{"compound": "CsVSSe2(010) slab", "space_group": "#2", "system": "13.1 Å thick", "method": "DFT (r2SCAN)", "mean nearest-neighbour (NN) spacing [angstrom]": 2.536, "film thickness measured between the outermost atomic centers [angstrom]": 12.17, "shortest nearest-neighbor distance [angstrom]": 2.196}
{"compound": "CaYZn4(100) slab", "space_group": "#71", "system": "4.4 Å thick", "method": "DFT (r2SCAN)", "mean nearest-neighbour (NN) spacing [angstrom]": 2.697, "film thickness measured between the outermost atomic centers [angstrom]": 2.975, "shortest nearest-neighbor distance [angstrom]": 2.523}
{"compound": "Sc6Ru5Ge(001) slab", "space_group": "#71", "system": "6.7 Å thick", "method": "DFT (r2SCAN)", "mean nearest-neighbour (NN) spacing [angstrom]": 2.723, "film thickness measured between the outermost atomic centers [angstrom]": 4.694, "shortest nearest-neighbor distance [angstrom]": 2.666}
{"compound": "NbMoAl6(010) slab", "space_group": "#12", "system": "7.7 Å thick", "method": "DFT (r2SCAN)", "mean nearest-neighbour (NN) spacing [angstrom]": 2.639, "film thickness measured between the outermost atomic centers [angstrom]": 5.840, "shortest nearest-neighbor distance [angstrom]": 2.533}
{"compound": "La3ZnIn2(10-10) slab", "space_group": "#164", "system": "14.1 Å thick", "method": "DFT (r2SCAN)", "mean nearest-neighbour (NN) spacing [angstrom]": 3.260, "film thickness measured between the outermost atomic centers [angstrom]": 12.62, "shortest nearest-neighbor distance [angstrom]": 3.120}
{"compound": "AgOF", "system": "(010) film, about 10 Å thick (on the ordered crystal's own axes), with Au for the outermost Ag", "method": "DFT-PBEsol", "mean nearest-neighbour (NN) spacing [angstrom]": 1.841, "geometric thickness (center to center of the outermost atoms) [angstrom]": 8.188, "separation between a replacement atom and the closest atom in the rest of the thin film [angstrom]": 2.030}
{"compound": "MnFe3PtPd(110) slab", "space_group": "#25", "system": "8.5 Å thick", "method": "DFT (r2SCAN)", "mean nearest-neighbour (NN) spacing [angstrom]": 2.574, "film thickness measured between the outermost atomic centers [angstrom]": 7.037, "shortest nearest-neighbor distance [angstrom]": 2.513}
{"compound": "SrAl2Ge2O8(10-11) slab", "space_group": "#147", "system": "11.9 Å thick", "method": "hybrid DFT (HSE06)", "mean nearest-neighbour (NN) spacing [angstrom]": 1.775, "film thickness measured between the outermost atomic centers [angstrom]": 10.90, "shortest nearest-neighbor distance [angstrom]": 1.677}
{"compound": "Y3AgCu2(110) slab", "space_group": "#123", "system": "9.8 Å thick", "method": "DFT (r2SCAN)", "mean nearest-neighbour (NN) spacing [angstrom]": 2.857, "film thickness measured between the outermost atomic centers [angstrom]": 7.585, "shortest nearest-neighbor distance [angstrom]": 2.789}
{"compound": "Pt3In(0001) slab", "space_group": "#194", "system": "4.6 Å thick", "method": "DFT (r2SCAN)", "mean nearest-neighbour (NN) spacing [angstrom]": 2.758, "film thickness measured between the outermost atomic centers [angstrom]": 2.779, "shortest nearest-neighbor distance [angstrom]": 2.721}
{"compound": "Ta2Nb", "system": "(10-10) film, about 12 Å thick ({211} on the underlying cubic axes), with V for the outermost Ta", "method": "DFT-PBEsol", "mean nearest-neighbour (NN) spacing [angstrom]": 2.655, "geometric thickness (center to center of the outermost atoms) [angstrom]": 10.01, "separation between a replacement atom and the closest atom in the rest of the thin film [angstrom]": 2.511}
{"compound": "Au5Cu(010) slab", "space_group": "#38", "system": "5.7 Å thick", "method": "DFT (r2SCAN)", "mean nearest-neighbour (NN) spacing [angstrom]": 2.622, "film thickness measured between the outermost atomic centers [angstrom]": 6.378, "shortest nearest-neighbor distance [angstrom]": 2.481}